Simulation summary

Q: What does binary-encounter-Bethe (BEB) theory on G0W0 levels//ωB97X-D3(BJ) give for gaseous Co(C2Me2)(CO)2(NO) (name: (2-butyne)dicarbonyl(nitrosyl)cobalt) (remark: not checked against measurements; spin-contaminated)?
A: The total EI cross section (8 eV) is 0.0421 Å², the total EI cross section (10 eV) is 0.622 Å², the total EI cross section (12 eV) is 1.50 Å², the total EI cross section (15 eV) is 2.85 Å², the total EI cross section (20 eV) is 7.06 Å² and the total EI cross section (30 eV) is 14.1 Å².

Task: estimate the binary-encounter-Bethe (BEB) theory on G0W0 levels//ωB97X-D3(BJ) result for gaseous Mn(OH) (name: hydroxomanganese) (remark: not checked against measurements).
Answer: total EI cross section (8 eV) 0.0752 Å², total EI cross section (10 eV) 0.406 Å², total EI cross section (12 eV) 0.874 Å², total EI cross section (15 eV) 1.72 Å², total EI cross section (20 eV) 3.00 Å² and total EI cross section (30 eV) 4.60 Å²

Q: What does binary-encounter-Bethe (BEB) theory on G0W0 levels//ωB97X-D3(BJ) give for gaseous SnH2(PMe3) (name: dihydrido(trimethylphosphine)tin) (remark: not checked against measurements)?
A: The total EI cross section (8 eV) is 0.295 Å², the total EI cross section (10 eV) is 1.37 Å², the total EI cross section (12 eV) is 3.00 Å², the total EI cross section (15 eV) is 5.37 Å², the total EI cross section (20 eV) is 9.97 Å² and the total EI cross section (30 eV) is 15.7 Å².

Q: What does binary-encounter-Bethe (BEB) theory on Hartree-Fock orbitals with an ωB97M-V threshold give for gaseous PdMe2(PMe3) (name: dimethyl(trimethylphosphine)palladium) (remark: not checked against measurements)?
A: The total EI cross section (8 eV) is 0.117 Å², the total EI cross section (10 eV) is 0.713 Å², the total EI cross section (12 eV) is 1.62 Å², the total EI cross section (15 eV) is 3.88 Å², the total EI cross section (20 eV) is 9.13 Å² and the total EI cross section (30 eV) is 16.7 Å².

Q: What does binary-encounter-Bethe (BEB) theory on G0W0 levels//ωB97X-D3(BJ) give for gaseous Sb(OEt) (name: ethoxoantimony) (remark: not checked against measurements)?
A: The total EI cross section (8 eV) is 0.0106 Å², the total EI cross section (10 eV) is 0.576 Å², the total EI cross section (12 eV) is 1.36 Å², the total EI cross section (15 eV) is 2.81 Å², the total EI cross section (20 eV) is 5.58 Å² and the total EI cross section (30 eV) is 9.33 Å².

Task: estimate the binary-encounter-Bethe (BEB) theory on G0W0 levels//ωB97X-D3(BJ) result for gaseous Mo(OEt) (name: ethoxomolybdenum) (remark: not checked against measurements).
Answer: total EI cross section (8 eV) 0.147 Å², total EI cross section (10 eV) 1.03 Å², total EI cross section (12 eV) 2.22 Å², total EI cross section (15 eV) 4.12 Å², total EI cross section (20 eV) 7.27 Å² and total EI cross section (30 eV) 11.3 Å²

Q: What does binary-encounter-Bethe (BEB) theory on G0W0 levels//ωB97X-D3(BJ) give for gaseous Zn(SiMe3) (name: (trimethylsilyl)zinc) (remark: not checked against measurements)?
A: The total EI cross section (8 eV) is 0.449 Å², the total EI cross section (10 eV) is 1.03 Å², the total EI cross section (12 eV) is 2.05 Å², the total EI cross section (15 eV) is 4.00 Å², the total EI cross section (20 eV) is 7.97 Å² and the total EI cross section (30 eV) is 13.1 Å².

Q: What does binary-encounter-Bethe (BEB) theory on G0W0 levels//ωB97X-D3(BJ) give for gaseous W(CO)4(CNMe) (name: tetracarbonyl(methyl isocyanide)tungsten) (remark: not checked against measurements)?
A: The total EI cross section (8 eV) is 0.401 Å², the total EI cross section (10 eV) is 1.76 Å², the total EI cross section (12 eV) is 2.96 Å², the total EI cross section (15 eV) is 4.91 Å², the total EI cross section (20 eV) is 10.0 Å² and the total EI cross section (30 eV) is 17.8 Å².

Task: estimate the binary-encounter-Bethe (BEB) theory on G0W0 levels//ωB97X-D3(BJ) result for gaseous In(MeCp)Me (name: methyl(methylcyclopentadienyl)indium) (remark: not checked against measurements).
Answer: total EI cross section (8 eV) 0.252 Å², total EI cross section (10 eV) 1.34 Å², total EI cross section (12 eV) 2.68 Å², total EI cross section (15 eV) 5.33 Å², total EI cross section (20 eV) 10.4 Å² and total EI cross section (30 eV) 17.4 Å²

Task: estimate the binary-encounter-Bethe (BEB) theory on G0W0 levels//ωB97X-D3(BJ) result for gaseous Ni(CO)3(thf) (name: tricarbonyl(tetrahydrofuran)nickel) (remark: not checked against measurements).
Answer: total EI cross section (8 eV) 0.0936 Å², total EI cross section (10 eV) 0.668 Å², total EI cross section (12 eV) 1.32 Å², total EI cross section (15 eV) 2.87 Å², total EI cross section (20 eV) 7.52 Å² and total EI cross section (30 eV) 15.4 Å²

Task: estimate the binary-encounter-Bethe (BEB) theory on Hartree-Fock orbitals with an ωB97M-V threshold result for gaseous Pt(OH)(Me-amd) (name: (N,N'-dimethylacetamidinato)(hydroxo)platinum) (remark: not checked against measurements).
Answer: total EI cross section (8 eV) 0.0394 Å², total EI cross section (10 eV) 0.454 Å², total EI cross section (12 eV) 1.26 Å², total EI cross section (15 eV) 3.09 Å², total EI cross section (20 eV) 7.23 Å² and total EI cross section (30 eV) 13.9 Å²

Q: What does binary-encounter-Bethe (BEB) theory on G0W0 levels//ωB97X-D3(BJ) give for gaseous Ag(C2H4) (name: (ethylene)silver) (remark: not checked against measurements)?
A: The total EI cross section (8 eV) is 0.607 Å², the total EI cross section (10 eV) is 1.20 Å², the total EI cross section (12 eV) is 1.83 Å², the total EI cross section (15 eV) is 3.34 Å², the total EI cross section (20 eV) is 5.78 Å² and the total EI cross section (30 eV) is 9.09 Å².

Task: estimate the binary-encounter-Bethe (BEB) theory on G0W0 levels//ωB97X-D3(BJ) result for gaseous Sc(allyl)3 (name: tris(allyl)scandium) (remark: not checked against measurements).
Answer: total EI cross section (8 eV) 0.133 Å², total EI cross section (10 eV) 1.54 Å², total EI cross section (12 eV) 3.06 Å², total EI cross section (15 eV) 6.36 Å², total EI cross section (20 eV) 12.7 Å² and total EI cross section (30 eV) 21.6 Å²

Task: estimate the binary-encounter-Bethe (BEB) theory on G0W0 levels//ωB97X-D3(BJ) result for gaseous Si(OMe) (name: methoxosilicon) (remark: not checked against measurements).
Answer: total EI cross section (8 eV) 0.285 Å², total EI cross section (10 eV) 0.754 Å², total EI cross section (12 eV) 1.22 Å², total EI cross section (15 eV) 2.26 Å², total EI cross section (20 eV) 4.03 Å² and total EI cross section (30 eV) 6.46 Å²

Q: What does binary-encounter-Bethe (BEB) theory on Hartree-Fock orbitals with an ωB97M-V threshold give for gaseous AlMe2(iPr-amd) (name: (N,N'-diisopropylacetamidinato)dimethylaluminium) (remark: not checked against measurements)?
A: The total EI cross section (8 eV) is 0.0335 Å², the total EI cross section (10 eV) is 0.448 Å², the total EI cross section (12 eV) is 1.24 Å², the total EI cross section (15 eV) is 3.73 Å², the total EI cross section (20 eV) is 10.8 Å² and the total EI cross section (30 eV) is 21.5 Å².

Task: estimate the binary-encounter-Bethe (BEB) theory on Hartree-Fock orbitals with an ωB97M-V threshold result for gaseous RuCp(dmpd) (name: (cyclopentadienyl)(2,4-dimethylpentadienyl)ruthenium) (remark: not checked against measurements).
Answer: total EI cross section (8 eV) 0.177 Å²

Task: estimate the binary-encounter-Bethe (BEB) theory on Hartree-Fock orbitals with an ωB97M-V threshold result for gaseous Sn(OH)(iPr-amd) (name: (N,N'-diisopropylacetamidinato)(hydroxo)tin) (remark: not checked against measurements).
Answer: total EI cross section (8 eV) 0.0514 Å², total EI cross section (10 eV) 0.834 Å², total EI cross section (12 eV) 1.73 Å², total EI cross section (15 eV) 3.98 Å², total EI cross section (20 eV) 10.0 Å² and total EI cross section (30 eV) 19.3 Å²

Task: estimate the binary-encounter-Bethe (BEB) theory on G0W0 levels//ωB97X-D3(BJ) result for gaseous Ir(MeCp) (name: (methylcyclopentadienyl)iridium) (remark: not checked against measurements).
Answer: total EI cross section (8 eV) 0.676 Å², total EI cross section (10 eV) 2.32 Å², total EI cross section (12 eV) 4.21 Å², total EI cross section (15 eV) 7.20 Å², total EI cross section (20 eV) 12.3 Å² and total EI cross section (30 eV) 19.0 Å²

Task: estimate the binary-encounter-Bethe (BEB) theory on G0W0 levels//ωB97X-D3(BJ) result for gaseous InMe(SH) (name: methyl(sulfanyl)indium) (remark: not checked against measurements).
Answer: total EI cross section (8 eV) 0.0631 Å², total EI cross section (10 eV) 0.538 Å², total EI cross section (12 eV) 1.54 Å², total EI cross section (15 eV) 3.29 Å², total EI cross section (20 eV) 6.13 Å² and total EI cross section (30 eV) 9.66 Å²

Q: What does binary-encounter-Bethe (BEB) theory on G0W0 levels//ωB97X-D3(BJ) give for gaseous Ru(CO)4(PH3) (name: tetracarbonyl(phosphine)ruthenium) (remark: not checked against measurements)?
A: The total EI cross section (8 eV) is 0.0314 Å², the total EI cross section (10 eV) is 0.751 Å², the total EI cross section (12 eV) is 1.77 Å², the total EI cross section (15 eV) is 3.43 Å², the total EI cross section (20 eV) is 7.89 Å² and the total EI cross section (30 eV) is 15.0 Å².

Task: estimate the binary-encounter-Bethe (BEB) theory on G0W0 levels//ωB97X-D3(BJ) result for gaseous TaH2Cl (name: chlorodihydridotantalum) (remark: not checked against measurements).
Answer: total EI cross section (8 eV) 0.00981 Å², total EI cross section (10 eV) 0.375 Å², total EI cross section (12 eV) 0.901 Å², total EI cross section (15 eV) 2.57 Å², total EI cross section (20 eV) 5.17 Å² and total EI cross section (30 eV) 8.09 Å²

Task: estimate the binary-encounter-Bethe (BEB) theory on G0W0 levels//ωB97X-D3(BJ) result for gaseous HfCl (name: hafnium monochloride) (remark: not checked against measurements).
Answer: total EI cross section (8 eV) 0.475 Å², total EI cross section (10 eV) 1.67 Å², total EI cross section (12 eV) 2.66 Å², total EI cross section (15 eV) 4.44 Å², total EI cross section (20 eV) 6.70 Å² and total EI cross section (30 eV) 8.95 Å²

Q: What does binary-encounter-Bethe (BEB) theory on Hartree-Fock orbitals with an ωB97M-V threshold give for gaseous PtHMe(cod) (name: (1,5-cyclooctadiene)hydrido(methyl)platinum) (remark: not checked against measurements)?
A: The total EI cross section (8 eV) is 0.0137 Å², the total EI cross section (10 eV) is 0.503 Å², the total EI cross section (12 eV) is 1.62 Å², the total EI cross section (15 eV) is 4.35 Å², the total EI cross section (20 eV) is 10.3 Å² and the total EI cross section (30 eV) is 19.2 Å².

Task: estimate the binary-encounter-Bethe (BEB) theory on G0W0 levels//ωB97X-D3(BJ) result for gaseous AlMe(OH2) (name: aqua(methyl)aluminium) (remark: not checked against measurements).
Answer: total EI cross section (8 eV) 0.551 Å², total EI cross section (10 eV) 1.52 Å², total EI cross section (12 eV) 2.40 Å², total EI cross section (15 eV) 3.83 Å², total EI cross section (20 eV) 6.02 Å² and total EI cross section (30 eV) 8.70 Å²

Task: estimate the binary-encounter-Bethe (BEB) theory on G0W0 levels//ωB97X-D3(BJ) result for gaseous Si(NH2)(OMe)2 (name: amidodimethoxosilicon) (remark: not checked against measurements).
Answer: total EI cross section (8 eV) 0.0143 Å², total EI cross section (10 eV) 0.256 Å², total EI cross section (12 eV) 0.755 Å², total EI cross section (15 eV) 2.14 Å², total EI cross section (20 eV) 5.28 Å² and total EI cross section (30 eV) 10.1 Å²

Q: What does binary-encounter-Bethe (BEB) theory on Hartree-Fock orbitals with an ωB97M-V threshold give for gaseous CoCp(thf) (name: (cyclopentadienyl)(tetrahydrofuran)cobalt) (remark: not checked against measurements)?
A: The total EI cross section (8 eV) is 0.519 Å², the total EI cross section (10 eV) is 1.48 Å², the total EI cross section (12 eV) is 2.40 Å², the total EI cross section (15 eV) is 4.39 Å², the total EI cross section (20 eV) is 9.03 Å² and the total EI cross section (30 eV) is 16.7 Å².

Task: estimate the binary-encounter-Bethe (BEB) theory on G0W0 levels//ωB97X-D3(BJ) result for gaseous TeH(tBu) (name: (tert-butyl)hydridotellurium) (remark: not checked against measurements).
Answer: total EI cross section (8 eV) 0.0150 Å², total EI cross section (10 eV) 0.779 Å², total EI cross section (12 eV) 1.80 Å², total EI cross section (15 eV) 4.01 Å², total EI cross section (20 eV) 8.17 Å² and total EI cross section (30 eV) 13.7 Å²

Task: estimate the binary-encounter-Bethe (BEB) theory on G0W0 levels//ωB97X-D3(BJ) result for gaseous Ta(NEt2)3 (name: tris(diethylamido)tantalum) (remark: not checked against measurements).
Answer: total EI cross section (8 eV) 2.57 Å², total EI cross section (10 eV) 4.59 Å², total EI cross section (12 eV) 6.69 Å², total EI cross section (15 eV) 12.1 Å², total EI cross section (20 eV) 23.2 Å² and total EI cross section (30 eV) 38.7 Å²

Task: estimate the binary-encounter-Bethe (BEB) theory on G0W0 levels//ωB97X-D3(BJ) result for gaseous ReBr (name: rhenium monobromide) (remark: not checked against measurements; a ground state's spin is unsure).
Answer: total EI cross section (8 eV) 0.0202 Å², total EI cross section (10 eV) 0.367 Å², total EI cross section (12 eV) 1.33 Å², total EI cross section (15 eV) 3.41 Å², total EI cross section (20 eV) 6.07 Å² and total EI cross section (30 eV) 9.01 Å²

Q: What does binary-encounter-Bethe (BEB) theory on G0W0 levels//ωB97X-D3(BJ) give for gaseous Rh(C4H6) (name: (butadiene)rhodium) (remark: not checked against measurements)?
A: The total EI cross section (8 eV) is 0.409 Å², the total EI cross section (10 eV) is 1.80 Å², the total EI cross section (12 eV) is 3.33 Å², the total EI cross section (15 eV) is 5.84 Å², the total EI cross section (20 eV) is 9.84 Å² and the total EI cross section (30 eV) is 15.1 Å².

Q: What does binary-encounter-Bethe (BEB) theory on Hartree-Fock orbitals with an ωB97M-V threshold give for gaseous Sn(OH)(Me-amd) (name: (N,N'-dimethylacetamidinato)(hydroxo)tin) (remark: not checked against measurements)?
A: The total EI cross section (8 eV) is 0.0129 Å².

Q: What does binary-encounter-Bethe (BEB) theory on G0W0 levels//ωB97X-D3(BJ) give for gaseous Mo(CO)3(CNMe) (name: tricarbonyl(methyl isocyanide)molybdenum) (remark: not checked against measurements)?
A: The total EI cross section (8 eV) is 0.423 Å², the total EI cross section (10 eV) is 1.71 Å², the total EI cross section (12 eV) is 2.84 Å², the total EI cross section (15 eV) is 4.83 Å², the total EI cross section (20 eV) is 9.52 Å² and the total EI cross section (30 eV) is 16.3 Å².